Computed values

crystal  space group  theory  result
Ca2CuTa3N6  R-3m  r2SCAN+rVV10  ρ 8.84 g/cm3; energy above the convex hull of competing phases 108 meV atom⁻¹; cohesive energy (E_coh) 6.44 eV per atom; D(E_F) 0.30 per eV per atom
PON  I212121  r²SCAN  ρ 2.71 g/cm3; energy above the convex hull of competing phases -56 meV atom⁻¹; cohesive energy (E_coh) 4.96 eV per atom